Calculated properties

amorphous InGaZnO4 cooled from the melt at 3 K/ps, O atom (bonded to 1 In, 1 Ga and 1 Zn; 1.47 Å from the defect) at interstitial H (charge -1; as a hydroxyl; nearest metals In at 2.3 Å, Ga at 2.5 Å, In at 2.5 Å, Ga at 2.8 Å and Zn at 3.0 Å) | r2SCAN meta-GGA (remark: such values missed their lab check; a learned potential made the glass; metals trap two of the electrons, and in HSE06 such forms are almost never as stable as charge +1) | oxygen-17 quadrupolar coupling C_Q 2.82 MHz | EFG asymmetry parameter η 0.70